1. NbMoSe2Te2 (space group Cm), sheet, 2 layers: rev-vdW-DF2 cleavage energy 0.48 J/m²
2. In3AlP3As (space group Cm), neutral In-on-P antisite (site 1 of 2), 32-atom cell: HSE06 (remark: doubtful: the moment doesn't fit the electron count, so bands are partly filled on this k-mesh) calculated widest gap near the Fermi level 0.263 eV, calculated gap between filled and empty levels 0.000 eV, net spin moment of the cell 1 μB, largest spin moment on one atom 0.134 μB